Calculated properties

Al<sub>3</sub>GaN<sub>2</sub>AsSb (space group Pmm2, No. 25) / WC (remark: doubtful: it includes the strain energy of another functional's geometry) / ΔE<sub>mix</sub> vs. Pmm2 Al<sub>4</sub>N<sub>2</sub>AsSb and Pmm2 Ga<sub>4</sub>N<sub>2</sub>AsSb: -87.61 meV/atom